compound  space group  case  method  remark  result
TaVS4  P-6m2  antimony dopant on a tantalum site, 1 in every 4 substituted  PBE+D3(BJ)  -  DOS within ~0.4 eV of EF 0.477 states/eV per atom; spin polarization around the Fermi energy -19.01 %; total magnetic moment per cell 3.385 Bohr magnetons; max. atomic spin moment ms 0.788 Bohr magnetons
CsCl-type NiGa  -  -  revTPSS  -  DOS within ~0.4 eV of EF 0.440 states/eV per atom
rock-salt InP  Fm-3m  C substituting for P, 1 in 16  PBEsol  -  DOS within ~0.4 eV of EF 0.422 states/eV per atom
Pb2Ti2P3F3  P2/m  -  optB88-vdW  -  DOS within ~0.4 eV of EF 0.487 states/eV per atom
ordered Zr0.25Ti1.75N  Amm2  neutral vacant nitrogen site (site 2 of 3), 24-site supercell  PBE  -  DOS within ~0.4 eV of EF 0.653 states/eV per atom
Ta5NbW6  Cm  -  revPBE  -  DOS within ~0.4 eV of EF 0.700 states/eV per atom
TaWMo3P5  P3m1  -  LDA  -  DOS within ~0.4 eV of EF 0.406 states/eV per atom
NbMoS2Se2  P3m1  neutral vacant sulfur site (next to 3 Mo), 24-site supercell  GFN1-xTB (tight binding)  doubtful: it relaxed to a cell whose proportions differ from the given one's by over 8%  DOS within ~0.4 eV of EF 0.605 states/eV per atom
TaSiC2  R3m  -  optB86b-vdW  -  DOS within ~0.4 eV of EF 0.341 states/eV per atom
ordered InP0.5Sb0.5  R3m  selenium dopant on an antimony site, 1 in every 7 substituted  r²SCAN  -  DOS within ~0.4 eV of EF 0.144 states/eV per atom
Ti2SSe3  P3m1  Sc substituting for Ti (next to 6 Se), 1 in 8  PBE  -  DOS within ~0.4 eV of EF 0.498 states/eV per atom
LiPdAl2  Fm-3m  manganese dopant on a lithium site, 1 in every 8 substituted  LDA  -  DOS within ~0.4 eV of EF 0.275 states/eV per atom
β-Bi2Pd  -  ε_biaxial = -1.2%, strain plane (001)  r2SCAN+D3(BJ)-ATM  -  DOS within ~0.4 eV of EF 0.397 states/eV per atom
Ag3PtAu2  C2  -  r²SCAN  -  DOS within ~0.4 eV of EF 0.290 states/eV per atom; ΔH_mix relative to Ag2Au (C2/c) and Pt2Au (C2/c) -24.29 meV per atom
RuCoAl12  Amm2  neutral vacant aluminum site (next to 9 Al and 2 Ru), 28-site supercell  r²SCAN  -  DOS within ~0.4 eV of EF 0.295 states/eV per atom
Sn4SSe5Te2  P3m1  -  r²SCAN  -  DOS within ~0.4 eV of EF 0.226 states/eV per atom
RhCo3  P-6m2  palladium dopant on a rhodium site, x_Pd = 25%  PBE  -  DOS within ~0.4 eV of EF 0.998 states/eV per atom; spin polarization around the Fermi energy -41.86 %; total magnetic moment per cell 22.43 Bohr magnetons; max. atomic spin moment ms 1.843 Bohr magnetons
ordered Ge0.125Si0.875  R3  phosphorus dopant on a silicon site (site 1 of 3), -1.5% biaxial strain in the (0001) plane (cubic {111}), 1 in 28 substituted  LDA  -  DOS within ~0.4 eV of EF 0.194 states/eV per atom
CoPtNi  P3m1  Pd substituting for Ni, 11.1% Pd  PBEsol  -  DOS within ~0.4 eV of EF 1.173 states/eV per atom; spin polarization around the Fermi energy -63.79 %; total magnetic moment per cell 24.23 Bohr magnetons; max. atomic spin moment ms 1.841 Bohr magnetons
PtPdSi  F-43m  gold dopant on a palladium site, 1 in every 8 substituted  TPSS  -  DOS within ~0.4 eV of EF 0.418 states/eV per atom
SrHg2Si2  Imm2  aluminum dopant on a silicon site (5-fold site), ε_biaxial = -1.2%, strain plane (001) in the ordered-cell basis, Al doping level 25%  PBE  -  DOS within ~0.4 eV of EF 0.309 states/eV per atom
PdTe2  P-3m1  neutral tellurium antisite on the palladium site, 27-site supercell  PBEsol  -  DOS within ~0.4 eV of EF 0.452 states/eV per atom
Mn6SnBi  P-6m2  -  AM05  -  DOS within ~0.4 eV of EF 1.077 states/eV per atom; spin polarization around the Fermi energy 19.49 %; max. atomic spin moment ms 1.841 Bohr magnetons
Hf4C3N  R-3m  -  PBE  -  DOS within ~0.4 eV of EF 0.152 states/eV per atom
MoSi3C4  P3m1  neutral vacant carbon site (site 1 of 4), 32-site supercell  GFN1-xTB (tight binding)  -  DOS within ~0.4 eV of EF 0.390 states/eV per atom
ordered Hf0.5Ti0.5C  P4/mmm  tungsten dopant on a titanium site, 1 in every 8 substituted  rev-vdW-DF2  -  DOS within ~0.4 eV of EF 0.199 states/eV per atom
ordered Sn0.25Ge0.375Si0.375  P1  antimony dopant on a germanium site (site 2 of 6), 1 in every 12 substituted  PBE  -  DOS within ~0.4 eV of EF 0.126 states/eV per atom
hexagonal NiSe  P63/mmc  -  PBE  -  DOS within ~0.4 eV of EF 0.706 states/eV per atom
Co3Ni3P2As4  Cm  -  PBEsol  -  DOS within ~0.4 eV of EF 0.462 states/eV per atom
theta-TaN  P-6m2  selenium dopant on a nitrogen site, 1 in every 18 substituted  r²SCAN  -  DOS within ~0.4 eV of EF 0.076 states/eV per atom
HfTi6N7  I4/mmm  sulfur dopant on a nitrogen site (site 3 of 4), x_S = 7.14%  r²SCAN  -  DOS within ~0.4 eV of EF 0.375 states/eV per atom
ordered Sn0.25Ge0.75  Fmm2  neutral tin antisite on the germanium site (next to 2 Ge and 2 Sn), 32-site supercell  PBE  -  DOS within ~0.4 eV of EF 0.101 states/eV per atom